When PtI2Br2 (Cmmm) is calculated with DFT-HSE06, the theoretical E_gap is 0.98 eV. When Y7O7Te2Cl2F (R3m) is calculated with DFT-HSE06, the theoretical E_gap is 1.49 eV. We ran DFT-HSE06 on Mg3NF3 (Pm-3m) and found that its theoretical E_gap is 5.36 eV. When CdGaAsO (Pca21) is calculated with r²SCAN+rVV10, the theoretical E_gap is 0.00 eV. We ran DFT-HSE06 on Cs4SiTe4 (P-43m) and found that its theoretical E_gap is 2.28 eV. When Pt2In2Te5 (P63/mmc) is calculated with r²SCAN+rVV10, the theoretical E_gap is 0.00 eV. We ran DFT-r2SCAN on MnBe4Al (F-43m) and found that its theoretical E_gap is 0.00 eV. We ran DFT-r2SCAN on Cu2Be2O5 (C2) and found that its theoretical E_gap is 0.56 eV. When MoReO6 (P4/nmm) is calculated with r²SCAN+U, the theoretical E_gap is 0.00 eV. When Sr2LaSi (Cmcm) is calculated with DFT-r2SCAN, the theoretical E_gap is 0.00 eV. We ran DFT-HSE06 on Sr2ZnCoO4 (Pmc21) and found that its theoretical E_gap is 3.29 eV. We ran DFT-HSE06 on Zr5Se8 (Cm) and found that its theoretical E_gap is 0.00 eV.